First-principles data

Crystal; Space group; System; Functional; Remark; Total spin-up minus spin-down population of the B atoms [electrons]; Total spin-up minus spin-down population of the N atoms [electrons]
h-boron nitride; #194; B-on-N antisite adjacent to a N-on-B antisite, charge state -1, total spin S = 1/2, near-C1 symmetry, experimental lattice constants; PBEsol on HSE06 geometries; this charge is never the stable one; 0.88; 0.12